First-principles data

crystal, space group, method, energy of formation [eV/atom]
orthorhombic In₂BiSbO₈, No. 71, RPA@r²SCAN, -1.50